Simulation summary

crystal  space group  case  method  result
alpha-BiB3O6  C2  at 300 K  r2SCAN  median speed of heat-carrying phonons along the highest-κ direction 2.9 km s⁻¹
α-YC2  -  temp. 300 K  r2SCAN  κ-weighted median phonon group velocity for transport along the least conductive direction 2.2 km s⁻¹; median relaxation time τ of the heat carriers in the most thermally resistive direction 23 ps
LiAsO3  C2/c  temp. 300 K  r2SCAN  median speed of heat-carrying phonons along the highest-κ direction 2.6 km s⁻¹; median phonon scattering time for heat-carrying modes in the direction of best heat conduction 2.7 ps
Nd3Au3Sb4  I-43d  at 300 K  r2SCAN+rVV10  κ-weighted median phonon speed 2.0 km s⁻¹